Crystal, System, Theory, Remark, Electric quadrupole interaction constant C_Q(⁶⁷Zn) [MHz]
amorphous InGaZnO4 (cooled at 3 K/ps), "Zn atom (bonded to 4 O; 3.68 Å from the defect) at an O vacancy (charge +2; the missing O was bonded to 2 In, 1 Ga and 1 Zn; nearest metals Zn at 2.0 Å, In at 2.4 Å, Ga at 2.6 Å, In at 2.8 Å and Zn at 3.2 Å)", LAK on r2SCAN geometries, such values missed their lab check; a learned potential made the glass, -20.7